Calculated properties

r2SCAN + T-matrix and Boltzmann transport gives cobalt substituting for aluminum in AlN (charge state +1, 5 unpaired electrons, free-carrier scattering neglected, directionally averaged) (remark: this method missed its lab check on dopants that give free carriers; the defect's scattering is probably a little low; leaves out scattering by the defect's spin or reorientation) a defect concentration at which κ_latt(300 K) is 10% below its defect-free value of 8.5e+18 cm^-3 and a defect concentration at which κ_latt(300 K) is 50% below its defect-free value of 1.3e+20 cm^-3.
LAK ΔSCF on r2SCAN geometries predicts that an O atom (of a hydroxyl; neighbours In at 2.13 Å (which has 5 O), Zn at 2.25 Å (4 O), In at 2.28 Å (6 O); H at 1.018 Å; 1.02 Å from the defect) at interstitial H (charge +1; as a hydroxyl; nearest metals In at 2.5 Å, In at 2.6 Å, Zn at 2.7 Å, In at 2.8 Å and Zn at 2.9 Å) in non-crystalline In-Zn oxide of metal composition In:Zn = 2:1 (remark: a learned potential made the glass; without the cell's charged background, about 0.2 eV higher per unit of positive charge) has an oxygen 1s core-level binding energy minus its mean value in the film without defects of 1.53 eV.